{"formula": "SrGeF6", "sg": "R-3", "case": "neutral F interstitial, 32-atom cell, from the pure elements", "xc": "HSE", "remark": "doubtful: it includes the strain energy of another functional's geometry", "formation energy E_f [eV]": 0.87}
{"formula": "Cu2NiPd4", "sg": "C2/m", "xc": "MACE-MPA-0 (machine-learned potential)", "average volume per atom [Å³ per atom]": 13.9}
{"formula": "Na₂TlPS₄(100) surface", "sg": "I-42m", "case": "t_film = 3.5 Å", "xc": "HISS+SOC", "electron affinity [eV]": 3.61}
{"formula": "Ba3Ir4Ge16", "sg": "Fmmm", "case": "Sr substituting for Ba (18-fold site), 1 in 6", "xc": "r2SCAN+rVV10", "electronic density of states near the Fermi level (within about 0.4 eV) [states/eV per atom]": 0.417}
{"formula": "V2Mo7", "sg": "P-3m1", "case": "neutral N interstitial, 36-atom cell, Mo-rich", "xc": "PET-OMat-S (machine-learned potential)", "formation energy E_f [eV]": -0.30}
{"formula": "Ti₅V₃C₂N₂", "sg": "Cm", "case": "C-site B (next to 3 Ti and 3 V), site fraction 1/4", "xc": "HSE", "electronic density of states near the Fermi level (within about 0.4 eV) [states/eV per atom]": 0.368}
{"formula": "NiIn₂(010) surface", "sg": "Fddd", "case": "t_film = 9.4 Å", "xc": "GGA-PBEsol", "surface energy γ [J m-2]": 0.91}
{"formula": "GeSi₇C₇Sn", "sg": "R3m", "case": "C-site As (site 4 of 7), dopant: As, 14.3%", "xc": "r²SCAN", "electronic density of states near the Fermi level (within about 0.4 eV) [states/eV per atom]": 0.159}
{"formula": "Sn3Ge13", "sg": "Cm", "xc": "PBEsol0", "computed maximum bandgap in the neighbourhood of the Fermi energy [eV]": 0.550, "computed energy gap between occupied and unoccupied states [eV]": 0.550}
{"formula": "Ba₆ScAl₃O₁₂", "sg": "Amm2", "xc": "SevenNet-0 (machine-learned potential)", "formation enthalpy [eV per atom]": -2.87}
{"formula": "Rb₂VF₂Cl₄(110) surface", "sg": "C2/m", "case": "t_film = 16.8 Å", "xc": "HSE", "highest spin magnetic moment among all atomic sites [μB]": 0.810}
{"formula": "GaSF", "case": "Ga-site Sn in a sheet, site fraction 1/12", "xc": "r²SCAN", "unit-cell parameter a [Å]": 3.638, "lattice constant b [Å]": 5.220, "vertical height h between the lowest and highest atoms [Å]": 4.350, "mean nearest-neighbor distance d_NN of the dopant site [Å]": 1.952, "relative variation of the area per atom [%]": 3.298}
{"formula": "alpha-NbPd₃", "case": "Pd-site Li (site 2 of 2), site fraction 1/27", "xc": "r²SCAN", "unit-cell parameter a [Å]": 3.884, "length of lattice vector c [Å]": 8.075, "average distance from the dopant site to its 12 nearest neighbors [Å]": 2.764, "atomic volume change ΔΩ/Ω_0 [%]": -0.277}
{"formula": "Ge4RuP4", "sg": "P1", "xc": "HSE", "unit-cell parameter a [Å]": 5.064, "lattice constant b [Å]": 5.758, "length of lattice vector c [Å]": 6.320, "theoretical density [g/cm3]": 5.297, "average nearest-neighbor distance ⟨d_NN⟩ [Å]": 2.335, "mean bond length at the Ge site for 4-fold coordination [Å]": 2.377}
{"formula": "Nb₃Cr", "sg": "Fm-3m", "case": "neutral Nb vacancy (next to 4 Cr and 4 Nb), supercell of 32 atoms", "xc": "TM", "electronic density of states near the Fermi level (within about 0.4 eV) [states/eV per atom]": 1.175}
{"formula": "La₅Ru₃Al₂", "sg": "I2₁3", "case": "Ru-site Ir, site fraction 1/12", "xc": "vdW-DF3-opt2", "substitution energy E_sub [eV]": -0.92}